First-principles data

monoclinic HfO2 (P21/c), W on Hf's site next to a vacancy of Hf, net spin 2 μB at charge +2 and 1 μB at charge +1 by DD-r2SCAN (remark: the same atoms are lower as another defect; the pair isn't bound at some charges; such values missed their lab check) => relaxation energy in charge state +2, from the equilibrium geometry of charge state +1 1.49 eV, Huang–Rhys factor S for relaxation in charge state +2 from the geometry of charge state +1 46, effective phonon energy at charge +2, +2/+1 configuration coordinate 28 meV, relaxation energy in charge state +1, from the equilibrium geometry of charge state +2 1.67 eV, Huang–Rhys factor S for relaxation in charge state +1 from the geometry of charge state +2 51, effective phonon energy at charge +1, +2/+1 configuration coordinate 29 meV
low-cristobalite SiO2 (101) facet carrying trimethylsilyloxy groups at 2.4/nm² and OH at 2.4/nm², O atom (in O2S; bonded to S, and to Si of the surface) of reacted SO2 (turned into CH3O2S (with CH3 from the slab, on Si)), adsorption density 0.61 nm⁻² by PBEsol ΔSCF on r2SCAN+rVV10 geometries (remark: not checked against measurements; one of several forms of this termination; other products may be lower) => O 1s binding energy shift relative to O bonded to S in gas-phase SO2 -2.92 eV
orthorhombic NiSi (Pnma), germanium–carbon pair, where germanium replaces silicon and carbon is displaced from the center of a vacant nickel site,, MnP-type structure, 96-site supercell, pair separation 2.01 Å, ideal site separation 2.26 Å, 1 shared host neighbour(s), C coordinated by 3 Si and 1 Ni by r²SCAN (remark: not checked against measurements; may include binding to the vacancy beside C) => pair binding energy (positive when binding is favorable) -0.039 eV
ordered Hf0.5Zr0.5O2 (Pc), W–Si complex (W(Hf)–Si(Hf)), polar orthorhombic phase, Hf and Zr in alternate (001) planes, charge +2, C1 symmetry, local vibrational mode: the 3rd highest of 3 found about its light atoms by r²SCAN (remark: its lab check passed, but had no case like this; may lie within the host's longitudinal optical band) => harm. freq. 819 cm⁻¹, ω_harm (96-site cell, 1 k-point) 844 cm⁻¹, harmonic wavenumber for ²⁸Si → ³⁰Si isotopic substitution at the Si atom of the defect 809 cm⁻¹
gaseous SnH2(NMe2)2, name: bis(dimethylamido)dihydridotin by binary-encounter-Bethe (BEB) theory on G0W0 levels//ωB97X-D3(BJ) (remark: not checked against measurements) => total electron ionization cross section at 10 eV 0.613 Å², total electron ionization cross section at 12 eV 1.44 Å², total electron ionization cross section at 15 eV 3.71 Å², total electron ionization cross section at 20 eV 8.81 Å², total electron ionization cross section at 30 eV 16.0 Å², total electron ionization cross section at 50 eV 21.5 Å²
amorphous organosilica (SiCOH) with a quarter of its siloxane linkages replaced by Si-CH2-Si (represented by Si32C16O48H32), reaction Si-C + H2S → Si-SH + H-C of one molecule with one Si-C bond, at one 1.87 Å Si–C linkage selected for a low-energy saddle point, target Si bonded to 2 O and 2 C, leaving C to 2 H and 2 Si, with Si–C–X angles of 109°, 110° and 111° by transition-state theory on r2SCAN+rVV10 (remark: not checked against measurements; the glass is a bond-switching model; no tunnelling or back reaction) => log10 of the pre-exponential factor in s⁻¹ at 25 °C, including the zero-point contribution 12.5, lg k at 400 °C (rate constant k in s⁻¹, reactant molecule already beside the bond) -5.9, log10 of the rate in s⁻¹, normalized per bond, at the equilibrium gas loading for 1 bar and 400 °C -8.6, log10 of the pre-exponential factor in s⁻¹ at 400 °C, including the zero-point contribution 12.2, lg k at 900 °C (rate constant k in s⁻¹, reactant molecule already beside the bond) 1.7, log10 of the rate in s⁻¹, normalized per bond, at the equilibrium gas loading for 1 bar and 900 °C -2.4
amorphous In-Ga mixed oxide with a molar In-to-Ga ratio of 1:5, O atom (bonded to 1 In and 2 Ga at 1.86 to 2.08 Å), quenched sample no. 6, free of defects by LAK on r2SCAN geometries (remark: such values missed their lab check; a learned potential made the glass) => ¹⁷O quadrupolar coupling constant C_Q 4.73 MHz
amorphous In-Ga-Zn oxide (In:Ga:Zn = 5:1:6), Ga atom (neighbours O at 1.83, 1.86 and 1.88 Å; H at 1.57 Å; nearest metal In at 3.05 Å; 1.57 Å from the defect) at an O vacancy with one H 3.2 Å away (charge -1; as H on metal; the missing O was bonded to 1 In, 1 Ga and 1 Zn; the metals nearest to the vacant site are In at 1.7 Å, In at 2.0 Å, In at 2.3 Å, Zn at 2.3 Å and Zn at 3.7 Å) by r²SCAN (remark: such values missed their lab check; a learned potential made the glass; the structure isn't a minimum in HSE06; metals trap two of the electrons, and in HSE06 such forms are almost never as stable as charge +1) => C_Q (e²qQ/h) of ⁷¹Ga -17.6 MHz, electric-field-gradient (EFG) asymmetry η 0.53
Ge3≡Ge• dangling bond near the SiO2/Ge(001) interface, 1.1 Å into the Ge from interface 2, total charge 0, reaction: Ge• + H2O → Ge-OH + H by r²SCAN (remark: one path at one site in one model; the released atom ends up bonded, not free; not checked against measurements) => reaction energy (negative = exothermic) 1.06 eV
gaseous BaH, name: barium monohydride by binary-encounter-Bethe (BEB) theory on G0W0 levels//ωB97X-D3(BJ) (remark: not checked against measurements; too low, as an outer core shell is left out) => Maxwellian electron-impact ionization rate coefficient at Te = 2 eV 7.3e-15 m³/s, Maxwellian electron-impact ionization rate coefficient at Te = 3 eV 2.2e-14 m³/s, Maxwellian electron-impact ionization rate coefficient at Te = 5 eV 6e-14 m³/s, Maxwellian electron-impact ionization rate coefficient at Te = 10 eV 1.4e-13 m³/s
initially clean Ag(111) after adsorption of 3.5 N atoms per nm², reaction N(g) → N(surface), periodic surface cell, 0.86 nm² in area by rev-vdW-DF2//r2SCAN+rVV10 (remark: r2SCAN+rVV10 missed its lab check; a rebuilt layer, which a real surface needn't reach) => average ΔE of reaction over the coverage range from zero to the present coverage -2.43 eV
antipolar orthorhombic (Pbca) Hf0.25Zr0.75O2 with Ga on 12.5% of the cation sites and compensating vacancies on 3.12% of the O sites, stress-free, one quasi-random Zr21Hf7Ga4O62 cell by DFT-LDA (remark: not checked against measurements) => shortest edge length of the pseudo-cubic unit cell 4.985 Å, intermediate axis length of the pseudocubic unit cell 5.014 Å, length of the longest pseudocubic cell edge 5.139 Å
adsorbate-free Ru(0001), band of the antisymmetric C-H stretch of CH3 bonded to three Ru (2 modes per cell) at the reacting site after the step NMe2* → NMe* + CH3* (earlier: NMe2 is adsorbed alone), computational cell 1.0 nm² in area by GGA-PBEsol (remark: such values missed their lab check in r2SCAN+rVV10; the product may have lower forms) => intensity-weighted mean harmonic frequency 2714 cm⁻¹
monoclinic ZrO2 (P21/c), Ge on Zr's site next to La on Zr's site, charge -1, atom: O with 3 Zr at 2.03 to 2.10 Å, 3.0 Å from the defect by r2SCAN ΔSCF (remark: such values missed their lab check) => O 1s core-level shift relative to the same site in the perfect crystal -0.90 eV, O 1s binding energy minus its site-averaged value in the defect-free lattice -0.67 eV, O 1s BE shift due to initial-state effects, relative to the same lattice site in the pristine bulk -0.91 eV, screening contribution to the O 1s binding-energy shift with respect to the corresponding site in the pristine crystal 0.01 eV
a shorted capacitor of wurtzite ZnO (0001) between Ta-ended TaC(111) electrodes, 8 cation planes thick, rock-salt TaC strained to fit the film, single domain by r2SCAN+rVV10 (remark: not checked against measurements) => lower principal misfit strain in the electrode fitted to the film (+ tensile, − compressive) 2.5 %, higher principal epitaxial strain of the electrode on the film (tensile positive) 2.5 %
cubic Y2O3 (Ia-3), Zr on Y's site next to interstitial H, charge -1, spin 1/2, on the Y site with 6 O at a mean 2.28 Å, about C1 symmetry, nucleus: O with 1 Zr at 2.17 Å and 3 Y at 2.25 to 2.32 Å, 2.17 Å from the atom with the most spin by HSE => ¹⁷O hyperfine coupling (Axx + Ayy + Azz)/3 -6.83 MHz, ¹⁷O dipolar hyperfine coupling T (A∥ = a_iso + 2T) -3.31 MHz, ¹⁷O NQCC -0.80 MHz, EFG asymmetry (Vxx − Vyy)/Vzz 0.50, spin-up minus spin-down electron count in the atom's Voronoi cell 0.056 electrons, site-projected net spin of s character (PAW sphere) 0.001 electrons
AlH3 adsorbate on Al/Cu-terminated θ-phase CuAl2(101) by RPBE//rev-vdW-DF2 (remark: the same calculation in rev-vdW-DF2 missed its lab check on binding energies) => harmonic Gibbs free energy of adsorption at 10 Pa and 200 °C 0.04 eV, harmonic Gibbs free energy of adsorption at 10 Pa and 300 °C 0.29 eV, harmonic Gibbs free energy of adsorption at 10 Pa and 400 °C 0.53 eV
wurtzite AlN, vacancy–Ca complex (V(N)–Ca(Al)), charge +1, spin 1/2, about Cs symmetry, nucleus: Al with 4 N at 1.85 to 1.91 Å, 2.94 Å from the atom with the most spin, mean of 2 alike by r2SCAN on HSE06 geometries => ²⁷Al nuclear quadrupole coupling constant (NQCC) -3.84 MHz, spin-up minus spin-down electron count in the atom's Voronoi cell 0.004 electrons
Si2N2O/Si(001) interface, Si atom (bonded to 2 O at 1.62 to 1.66 Å, 1 N at 1.73 Å and 1 Si at 2.59 Å; 1.3 Å from the defect's centre; 3.3 Å into the amorphous Si2N2O from the interface) at an O vacancy (charge 0; 2.8 Å into the amorphous Si2N2O from the interface) in a stack by HSE06 ΔSCF (remark: atoms' shifts narrowly missed their lab check; one small model of the interface; the frozen core made Si's shifts 12% too large in test molecules; includes this model's interface dipole) => Si 2p core-level shift relative to the mean binding energy inside defect-free Si 2.49 eV
amorphous Al2O3 on an amorphous SiO2 substrate, O atom (bonded to 1 Si at 1.69 Å and 2 Al at 1.85 to 1.94 Å; 4.7 Å from the defect's centre; 0.8 Å into the amorphous Al2O3 from the interface) at an O vacancy (charge +1; spin moment 1 μB; 2.6 Å into the amorphous Al2O3 from the interface) in a stack by r2SCAN ΔSCF on HSE06 geometries (remark: atoms' shifts narrowly missed their lab check; one small model of the interface; the mean of any spin-split line) => XPS binding-energy shift of O 1s from the same atom's defect-free value 2.26 eV
Zn2SnO4 (P4122), with 12.5% of Sn replaced by Sb (1.5 × 10^21 cm^-3), neutral dopants in a periodic supercell, undoped r2SCAN lattice parameters, without SOC by TASK on r2SCAN geometries (remark: not checked against measurements) => doping-induced valence band edge shift (aligned at the host cores) -0.056 eV, unfolded spectral weight of the valence band maximum 99 %, projection of the VBM state onto Sb 0.1 %, CBM shift upon doping, with host-core alignment -0.214 eV, unfolded spectral weight of the conduction band minimum 97 %, Sb contribution to the conduction band minimum 7.4 %
hydroxylated α-Al2O3(0001) with 15.3 bridging OH per nm², reaction O-SiH(NMe2)2* + H2O → O-SiH(NMe2)(OH)* + HNMe2 (co-reactant's ligand exchange; following O-H* + SiH(NMe2)3 → O-SiH(NMe2)2* + HNMe2; the grafted Si is bonded to one O of the surface), simulation box cross-sectional area: 1.37 nm2 by transition-state theory on RPBE//r2SCAN+rVV10 (remark: r2SCAN+rVV10 missed its lab check on barriers; a higher saddle may lie on the way) => log10(k/s⁻¹) from the adsorbed state at 300 °C -4.2, log10(k/s⁻¹) from the adsorbed state at 400 °C -1.8
reaction Rh(cyclo[CH2CHCHCHCHCH])(MeCp)* → Rh(MeCp)* + cyclo[CH2CHCHCHCHCH]* on Rh(100) by RPBE//rev-vdW-DF2 (remark: a bond is so stretched that an adsorbate may be little more than its pieces; the barrier may be too low, as DFT didn't follow the whole path) => ETS − EIS, with the adsorbed reactant as initial state 0.55 eV
a Ge dangling bond (backed by three Si) near the interface of SiO2 on relaxed Si0.75Ge0.25(001), 0.5 Å into the Si0.75Ge0.25 from interface 2, total charge 0, reaction: Ge• + HF → Ge-F + H by r2SCAN+rVV10 (remark: one path at one site in one model; not checked against measurements) => EIS relative to neutral DB + HF(g) -0.40 eV, energy of the transition state with respect to the neutral dangling bond plus free HF 1.51 eV, final-state energy relative to the isolated neutral dangling bond and gas-phase HF 1.14 eV, ΔE(∞), reactants and products each at infinite separation 1.26 eV
triclinic ordered GeSe0.25S0.75 (P-1), Cr-on-Ge substitution (Cr(Ge)), ordered alloy, host site 2i (neighbors: 2 × S, 1 × Se, ⟨d⟩ = 2.48 Å) by HSE (remark: less sure for a partly filled d or f shell; a charge may not be stable; this method missed its lab check) => charge-state transition level (+1/0) referenced to the VBM 0.04 eV, charge-state transition level (+1/0) under the CBM 1.60 eV, charge-state transition level (0/−1) referenced to the VBM 1.46 eV, charge-state transition level (0/−1) under the CBM 0.18 eV, charge-state transition level (−1/−2) referenced to the VBM 1.50 eV, charge-state transition level (−1/−2) under the CBM 0.14 eV
Pca2_1 HfO2:Sr with 3.12% Sr on the cation sublattice and 1.56% compensating plus 1.56% uncompensated V_O on the O sublattice, fully relaxed at zero stress, one Hf31SrO62 special quasirandom structure, uniform switching path that exchanges the polar and spacer layers by GGA-PBEsol (remark: not checked against measurements; another path to the same state is lower) => activation barrier for ferroelectric switching 100.9 meV per formula unit
diamond (Fd-3m) with 3.12% of the C atoms replaced by B (5.5×10²¹ cm⁻³), neutral dopants in a periodic supercell, undoped r2SCAN lattice parameters, without SOC by TASK on r2SCAN geometries (remark: not checked against measurements) => Fermi level penetration into the valence band (rigid bands of the pure host, same hole density) 0.920 eV, density of states at the Fermi energy for a rigid-band model of the pristine host with equal hole density 9.8e+21 per eV per cm³
the reaction Mo((CH3)3CN)2Cl2* → Mo((CH3)3CN)Cl2* + (CH3)3CN* on Mo(110) precovered with 11.4 H per nm², 1.75 nm² cell by optB88-vdW//rev-vdW-DF2 (remark: the same calculation in rev-vdW-DF2 missed its lab check on clean surfaces' barriers) => ETS − EIS, with the adsorbed reactant as initial state 0.63 eV, transition-state energy relative to the gas-phase reactant -3.62 eV, change in transition-state energy from the clean surface, with both energies relative to the gas 1.46 eV
H/Si(100)-(2×1) at 1 ML coverage (one H on each dimerized Si), band of the rock of CH3 bonded to O (mixed with the O-C stretch of CH3 bonded to O; 7 modes per cell) at the reacting site after the step Si-H* + Hf(OMe)4 → Si-Hf(OMe)3* + MeOH, computational cell 1.2 nm² in area by r2SCAN+rVV10 (remark: not checked against measurements; the product may have lower forms) => integrated IR absorption intensity per cell, polarised along the surface normal 8.3 km/mol
process H2O2 + Zr(OH)3(OZrF2(OH)) → ZrF2(OH)(OOH) + Zr(OH)4 in the aqueous phase, solutes in molecular (undissociated) form, 1 M in pure water, implicit solvation only by LC-ωPBE-D3(BJ)/SMD//B3LYP-D4 (remark: checked against only a few measurements) => change in Gibbs energy on reaction at 25 °C 6.3 kJ/mol
cassiterite (SnO2), Cd-on-Sn substitution (Cd(Sn)), charge 0, spin 1, about D2h symmetry, nucleus: Cd with 6 O at 2.12 to 2.15 Å, part of the defect, 2.15 Å from the atom with the most spin by PBEsol on HSE06 geometries (remark: the isotropic part lacks core polarization) => isotropic hyperfine parameter a(¹¹¹Cd) 190 MHz, anisotropic ¹¹¹Cd hyperfine coupling constant b (A∥ = a + 2b) 4.72 MHz
one N atom on suspended monolayer hexagonal BN with a 21.8° tilt boundary composed of pentagon and heptagon rings that has B–B bonds, landing site on approach from the upper side, the relaxed defect's two faces being inequivalent by RPBE-D3(0) on r2SCAN+rVV10 geometries => net spin magnetic moment μs 1 Bohr magnetons